Simulation summary

According to PBEsol on HSE06 geometries, a P_Si-N_O pair in zircon-type ZrSiO₄ (charge -1, spin 1/2, about C1 symmetry, nucleus: O with 1 Si at 1.61 Å and 2 Zr at 2.19 to 2.22 Å, 2.22 Å from the atom with the most spin) (remark: this charge is never the stable one; the sign means little, as η is near 1) has a ¹⁷O quadrupole coupling constant of -2.45 MHz.
At the r2SCAN on HSE06 geometries level, a Vac_O-Lu_Hf pair in baddeleyite-type hafnium oxide (charge 0, spin 1/2, on the O site with 3 Hf at a mean 2.08 Å, about C1 symmetry, nucleus: O with 3 Hf at 2.10 to 2.26 Å and 1 Lu at 2.27 Å, 4.48 Å from the atom with the most spin) shows a ¹⁷O quadrupole coupling constant of 1.48 MHz and a Voronoi spin population of the atom of 0.050 electrons.
At the r2SCAN on HSE06 geometries level, a Ga_Al-Cl_O pair in alpha-alumina (space group R-3c) (charge 0, spin 1/2, about C1 symmetry, nucleus: O with 3 Al at 1.81 to 1.90 Å and 1 Ga at 2.03 Å, 2.03 Å from the atom with the most spin) (remark: this charge is never the stable one; the sign means little, as η is near 1) shows a ¹⁷O quadrupole coupling constant of -1.40 MHz.
According to r2SCAN on HSE06 geometries, B on Mg's site next to interstitial H in MgO (space group Fm-3m) (charge +1, spin 1/2, about Cs symmetry, nucleus: O with 1 B at 1.51 Å and 5 Mg at 2.10 to 2.38 Å, 1.51 Å from the atom with the most spin, mean of 2 alike) (remark: this charge is never the stable one) has a ¹⁷O quadrupole coupling constant of -4.33 MHz and a Voronoi spin population of the atom of 0.055 electrons.
According to r2SCAN on HSE06 geometries, C on O's site next to a vacancy of O in β-Ga2O3 (space group C2/m) (charge -1, spin 1/2, on the O site with 3 Ga at a mean 1.91 Å and the O site with 4 Ga at a mean 2.01 Å, about Cs symmetry, nucleus: O with 3 Ga at 1.83 to 1.95 Å, 4.31 Å from the atom with the most spin) (remark: this charge is never the stable one) has a ¹⁷O quadrupole coupling constant of 5.06 MHz and a Voronoi spin population of the atom of 0.005 electrons.
At the r2SCAN on HSE06 geometries level, a Ga_Zr-Ga_Zr pair in monoclinic zirconia (space group P2₁/c) (charge -1, spin 1/2, about C1 symmetry, nucleus: O with 1 Ga at 1.91 Å and 2 Zr at 2.17 to 2.22 Å, 2.5 Å from the atom with the most spin) (remark: this charge is never the stable one) shows a ¹⁷O quadrupole coupling constant of -3.69 MHz and a Voronoi spin population of the atom of 0.148 electrons.
At the r2SCAN on HSE06 geometries level, S on O's site next to Sn on Si's site in α-quartz SiO2 (space group P3221) (charge +3, spin 1/2, about C1 symmetry, nucleus: O with 1 S at 1.55 Å and 1 Si at 1.74 Å, 1.55 Å from the atom with the most spin) shows a ¹⁷O quadrupole coupling constant of -8.32 MHz and a Voronoi spin population of the atom of 0.149 electrons.
At the DFT-HSE06 level, Re_Ti in rutile titanium dioxide (charge 0, spin 3/2, about D2h symmetry, nucleus: O with 2 Ti at 1.95 Å and 1 Re at 2.00 Å, 2.0 Å from the atom with the most spin, mean of 4 alike) (remark: the sign means little, as η is near 1) shows a ¹⁷O quadrupole coupling constant of 2.75 MHz and an asymmetry parameter of the electric-field-gradient (EFG) tensor of 1.
According to r2SCAN on HSE06 geometries, a Vac_O-Al_Ge pair in rutile germanium dioxide (space group P4₂/mnm) (charge 0, spin 1/2, about C2v symmetry, nucleus: O with 3 Ge at 1.87 to 1.93 Å, 1.87 Å from the atom with the most spin) (remark: this charge is never the stable one) has a ¹⁷O quadrupole coupling constant of 8.88 MHz and a Voronoi spin population of the atom of 0.109 electrons.
At the r2SCAN on HSE06 geometries level, a Sc_Hf-La_Zr pair in ordered Hf₀.₅Zr₀.₅O₂ (space group Pc) (polar orthorhombic phase, Hf and Zr in alternate (001) planes, charge -1, spin 1/2, about C1 symmetry, nucleus: O with 1 O at 2.09 Å, 1 Hf at 2.16 Å, 2 Zr at 2.18 to 2.23 Å and 1 Sc at 2.40 Å, 2.09 Å from the atom with the most spin) (remark: this charge is never the stable one) shows a ¹⁷O quadrupole coupling constant of -5.68 MHz and a Voronoi spin population of the atom of 0.376 electrons.
At the r2SCAN on HSE06 geometries level, a Zr_Y-F_O pair in cubic yttrium oxide (space group Ia-3) (charge +1, spin 1/2, on the Y site with 6 O at a mean 2.28 Å, about C1 symmetry, nucleus: O with 1 Zr at 2.06 Å and 3 Y at 2.27 to 2.33 Å, 2.06 Å from the atom with the most spin) shows a ¹⁷O quadrupole coupling constant of 1.20 MHz and a Voronoi spin population of the atom of 0.072 electrons.
According to r2SCAN on HSE06 geometries, a Mg_In-Al_In pair in bixbyite indium oxide (space group Ia-3) (charge 0, spin 1/2, on the In site with 6 O at a mean 2.18 Å and the In site with 6 O at a mean 2.19 Å, about C1 symmetry, nucleus: O with 1 Al at 1.97 Å and 2 In at 2.26 to 2.35 Å, with the most spin) (remark: a lower, rearranged state exists) has a ¹⁷O quadrupole coupling constant of -10.4 MHz and a Voronoi spin population of the atom of 0.670 electrons.